## MnNi2Zn (space group Fm-3m), neutral Ni vacancy, 32-atom cell
PBEsol+DMFT results
largest local d moment surviving at long times in the paramagnet: 3.589 μB
maximum equal-time d-shell moment: 3.718 μB

## V6Ge2P (space group P31m)
PBEsol+DMFT results
largest local d moment surviving at long times in the paramagnet: 0.304 μB
maximum equal-time d-shell moment: 1.892 μB

## orthorhombic Sr2CuS3 (space group Immm, no. 71)
PBEsol+DMFT results
largest local d moment surviving at long times in the paramagnet: 0.014 μB
maximum equal-time d-shell moment: 0.377 μB
mass enhancement m*/m: 1.002

## orthorhombic AgMnTiS4 (space group Imma, no. 74), copper-for-silver substitution, 1 out of 4
PBEsol+DMFT results
largest local d moment surviving at long times in the paramagnet: 3.421 μB
maximum equal-time d-shell moment: 3.626 μB